A neutral Cd atom on Ga's site in H-covered GaP(001), 2×2 reconstructed (one H on each dimer, 1.18 nm² cell) was studied in RPBE//r2SCAN+rVV10 (remark: r2SCAN+rVV10 missed its lab check), where its segregation energy from the tenth atomic layer to the second atomic layer (negative if favourable) equals -0.54 eV, its segregation energy from the tenth atomic layer to the fourth atomic layer (negative if favourable) equals -0.44 eV, its segregation energy from the tenth atomic layer to the sixth atomic layer (negative if favourable) equals -0.01 eV and its segregation energy from the tenth atomic layer to the eighth atomic layer (negative if favourable) equals -0.08 eV.